the aqueous cleavage of the Hf-N bond of Hf(NH2)3-NHHf(NH2)3 (a cluster model of a nitrogen-rich nitride of Hf) by water, 3 further explicit waters, in pure water, hydrolysis by r2SCAN-D4/SMD//B3LYP-D4 (remark: this method missed its lab check; the change with temperature is unreliable; the metal has fewer neighbors than in many solids, so may react far more easily than its film; the metal may hold too few waters; ωB97M-V's barriers on metals are below measured ones; forms with a further bridge, which can be much lower, were left out) -> log10 of the pseudo-first-order Eyring rate constant per bond in s⁻¹ at 80 °C in pure water 6.2, log10 of the pseudo-first-order Eyring rate constant per bond in s⁻¹ at 160 °C in pure water 7.4
aqueous-phase Ge–H bond breaking by the HF₂⁻ ion in Ge(GeH₃)₃-H (a molecular model of germanium), explicit solvation by 3 extra waters, 1 molar etchant, direct channel, not via an adduct by PBE0-D3(BJ)/SMD//B3LYP-D4 (remark: this method missed its lab check; the change with temperature is unreliable; ωB97M-V's barriers for Ge and SiGe are far above those from measured etch rates) -> per-bond log10 TST rate (rate in s⁻¹) for 1 M etchant at T = 80 °C -8.8
aqueous cleavage of the Si-Si bond of Si(OSiH3)2(SiH3)-SiH3 (a cluster model of silicon under its native oxide) by HF, 3 additional explicit water molecules, 1 M etchant, associative mechanism by LC-ωPBE-D3(BJ)/SMD//B3LYP-D4 (remark: this method missed its lab check; the change with temperature is unreliable) -> per-bond log10 TST rate (rate in s⁻¹) for 1 M etchant at T = 80 °C -2.2
the aqueous cleavage of the Si-C bond of Si(OH)3-CH2SiH3 (a cluster model of SiC or SiCO) by water (helped by ethylenediamine), 3 further explicit waters, etchant at 1 mol/L, associative path by PBE0-D3(BJ)/SMD//B3LYP-D4 (remark: this method missed its lab check; the change with temperature is unreliable) -> per-bond log10 TST rate (rate in s⁻¹) for 1 M etchant at T = 80 °C -5.8